Within r²SCAN, trigonal Ni10 P3 Sn1 [P3̄m1] is found to have a unscreened plasma energy of free electrons of 1.35 eV, a least unscreened plasma energy over polarisations of 1.18 eV, a lowest plasmon of 19.96 eV, a plasmonic quality −ε1/ε2 at 633 nm of 0.17, a sunlight absorbed by an opaque piece of 43 % and a daylight through a 10 nm film of 28 %.